Simulation summary

| Compound | Case | Theory | Atomic charge of Ni from Bader analysis [e] | Total ligand charge from Bader analysis [e] | Δz(Ni), outward positive [Å] | Shortest Ni–surface bond length [Å] | Number of remaining Ni–surface bonds |
|---|---|---|---|---|---|---|---|
| NiF₂(110) | top Ni atom (originally bonded to 5 F) carrying 1 PMe3, A = 1.20 nm² per surface cell | r²SCAN+rVV10 | 1.27 | 0.35 | 0.21 | 2.03 | 5 |